PET-OMAD-S (machine-learned potential) run on tetragonal Sc4AlN5 (I4/m, tetragonal) (remark: without LO-TO splitting) finished: top zone-centre optical mode = 603 cm⁻¹
DFT-PBEsol run on monoclinic FePTe (P2_1/c, monoclinic), keeping the FeAsTe lattice (remark: without LO-TO splitting) finished: top zone-centre optical mode = 387 cm⁻¹
AM05 run on tetragonal Au2AgZn (P4/mmm, tetragonal), pressure: 6 GPa (remark: without LO-TO splitting) finished: top zone-centre optical mode = 198 cm⁻¹
PET-OMat-S (machine-learned potential) run on hexagonal AuAl (P-6m2, hexagonal) (remark: without LO-TO splitting) finished: top zone-centre optical mode = 223 cm⁻¹
DFT-HSE06 run on rhombohedral CaReF6 (R-3, rhombohedral), biaxially strained by -1% in the (11-20) plane (remark: without LO-TO splitting) finished: top zone-centre optical mode = 672 cm⁻¹
DFT-r2SCAN run on monoclinic NaLiZrSe3 (C2/m, monoclinic), biaxially strained by +1.6% in the (001) plane (remark: without LO-TO splitting) finished: top zone-centre optical mode = 277 cm⁻¹
PET-OMat-S (machine-learned potential) run on rhombohedral Nb2V3Al (R-3m, rhombohedral) (remark: without LO-TO splitting) finished: top zone-centre optical mode = 442 cm⁻¹
DFT-PBEsol run on monoclinic Cu2HfTe3 (P2_1/m, monoclinic) (remark: without LO-TO splitting) finished: top zone-centre optical mode = 211 cm⁻¹
DFT-PBEsol run on monoclinic Ca4PI5 (C2/m, monoclinic) (remark: without LO-TO splitting) finished: top zone-centre optical mode = 265 cm⁻¹
MACE-MPA-0 (machine-learned potential) run on monoclinic InAu2Sb (Pm, monoclinic), -1.5% strain applied along the [010] axis (remark: without LO-TO splitting) finished: top zone-centre optical mode = 125 cm⁻¹
r2SCAN+D3(BJ) run on rhombohedral Sb4Se3 (R-3m, rhombohedral), under uniaxial strain of +2% in the [1-100] direction, other dimensions fixed (remark: without LO-TO splitting) finished: top zone-centre optical mode = 196 cm⁻¹
DFT-PBEsol run on tetragonal BaMgAl (I4/mmm, tetragonal), -1% strain applied along the [110] axis (remark: without LO-TO splitting) finished: top zone-centre optical mode = 295 cm⁻¹